r2SCAN run on Mo3Al (Pm-3n), solute Bi atoms, chemical potentials bounded by the elemental phases or spontaneous vacancy formation, competing compounds not considered (remark: this method missed its lab check; this route is in doubt) finished: equilibrium activation energy for diffusion by the Mo vacancy mechanism, relative to its most stable site (Mo-rich limit) = 7.64 eV, equilibrium activation energy for diffusion by the Mo vacancy mechanism, relative to its most stable site (Al-rich limit) = 5.93 eV
optB86b-vdW on r2SCAN geometries run on MoSi2 (I4/mmm), solute Hf atoms, chemical potentials bounded by the elemental phases or spontaneous vacancy formation, competing compounds not considered (remark: the same calculation in r2SCAN missed its lab check; may not be converged with the cell's size; this route is in doubt) finished: equilibrium activation energy for diffusion by the Mo vacancy mechanism, relative to its most stable site (Mo-rich limit) = 9.39 eV, equilibrium activation energy for diffusion by the Mo vacancy mechanism, relative to its most stable site (Si-rich limit) = 7.93 eV
RPBE on r2SCAN geometries run on Mo2C (Pbcn), solute Ta atoms, chemical potentials bounded by the elemental phases or spontaneous vacancy formation, competing compounds not considered (remark: the same calculation in r2SCAN missed its lab check) finished: equilibrium activation energy for diffusion by the Mo vacancy mechanism, relative to its most stable site (Mo-rich limit) = 5.04 eV, equilibrium activation energy for diffusion by the Mo vacancy mechanism, relative to its most stable site (C-rich limit) = 4.76 eV
RPBE on r2SCAN geometries run on MoN (Pnma), dissolved Re, rich limits set by the pure elements or spontaneous vacancies, ignoring other compounds (remark: the same calculation in r2SCAN missed its lab check; the perfect host can distort, which makes this less sure; this route is in doubt) finished: equilibrium activation energy for diffusion by the Mo vacancy mechanism, relative to its most stable site (Mo-rich limit) = 3.03 eV, equilibrium activation energy for diffusion by the Mo vacancy mechanism, relative to its most stable site (N-rich limit) = 2.59 eV
r2SCAN run on MoP (P-6m2), dissolved Fe, rich limits set by the pure elements or spontaneous vacancies, ignoring other compounds (remark: this method missed its lab check) finished: equilibrium activation energy for diffusion by the Mo vacancy mechanism, relative to its most stable site (Mo-rich limit) = 6.06 eV, equilibrium activation energy for diffusion by the Mo vacancy mechanism, relative to its most stable site (P-rich limit) = 4.64 eV
optB86b-vdW on r2SCAN geometries run on MoC (P-6m2), dissolved Fe, rich limits set by the pure elements or spontaneous vacancies, ignoring other compounds (remark: the same calculation in r2SCAN missed its lab check) finished: equilibrium activation energy for diffusion by the Mo vacancy mechanism, relative to its most stable site (Mo-rich limit) = 9.06 eV, equilibrium activation energy for diffusion by the Mo vacancy mechanism, relative to its most stable site (C-rich limit) = 8.61 eV